[r²SCAN+rVV10] ZrWTe (P4/nmm): net moment = 0.00 μB per atom
[r²SCAN+rVV10] Na3Ag4Te4 (P4mm): net moment = 0.00 μB per atom
[r²SCAN+rVV10] RbCrI3 (P21/c): net moment = 0.00 μB per atom
[DFT-r2SCAN] ThNi2Al3 (P6/mmm): net moment = 0.00 μB per atom
[DFT-PBE] La3Al4B12 (I4/mmm): net moment = 0.00 μB per atom
[DFT-r2SCAN] MnNi2 (Pnma) (remark: the magnetic order is undecided): net moment = 1.69 μB per atom
[r²SCAN+rVV10] CsNaBe2O3 (P-1): net moment = 0.00 μB per atom
[HSE06+D3] Na2LaBiTe4 (P2/m): net moment = 0.00 μB per atom
[r²SCAN+rVV10] Cs3AgTe2 (R-3m): net moment = 0.00 μB per atom
[DFT-PBE] Gd7P3Se6 (P-31m): net moment = 0.00 μB per atom
[DFT-r2SCAN] Na2LiVO4 (Fdd2): net moment = 0.00 μB per atom
[DFT-r2SCAN] ScPdSi (Pnma): net moment = 0.00 μB per atom
[DFT-PBE] V3OS (Cmcm): net moment = 0.00 μB per atom
[DFT-r2SCAN] Sr2ReTcO6 (Fm-3m): net moment = 0.00 μB per atom
[r²SCAN+U] Pb2FeOsO6 (P-1): net moment = 0.00 μB per atom
[DFT-r2SCAN] Pt3Ga (P63/m): net moment = 0.00 μB per atom
[r²SCAN+D3] BiSbS3 (Pnma): net moment = 0.00 μB per atom
[DFT-r2SCAN] RbAg4As2 (P63/mmc): net moment = 0.00 μB per atom
[r²SCAN+rVV10] Fe3WN4 (Pmn21): net moment = 0.00 μB per atom
[r²SCAN+rVV10] RbLuHf2O6 (P-3m1): net moment = 0.00 μB per atom
[r²SCAN+rVV10] Hf2ZrS6 (P-31m): net moment = 0.00 μB per atom
[DFT-r2SCAN] Co3P (Cmcm): net moment = 0.00 μB per atom
[r²SCAN+rVV10] CaC2O4 (P42/mnm): net moment = 0.00 μB per atom
[r²SCAN+U] Cs7V2F11 (I4/mmm): net moment = 0.00 μB per atom
[DFT-r2SCAN] Li3In (Fm-3m): net moment = 0.00 μB per atom
[DFT-HSE06] Ba2AsI (R-3m): net moment = 0.00 μB per atom
[r²SCAN+rVV10] SO3 (P31): net moment = 0.00 μB per atom
[DFT-r2SCAN] Co7Mn2Se8 (I-4m2): net moment = 0.53 μB per atom
[r²SCAN+U] BiCrO3 (I-42d): net moment = 0.46 μB per atom [experimental value: BiCrO3 (C2/c): saturation moment per atom 0.01 μB (in a saturating field, approximate weak net moment of antiferromagnet, below 120 K)]
[DFT-r2SCAN] LaRhPb (P-62m): net moment = 0.00 μB per atom
[r²SCANh] Y4P3 (R-3m): net moment = 0.00 μB per atom
[DFT-r2SCAN] BaHgIn (P63/mmc): net moment = 0.00 μB per atom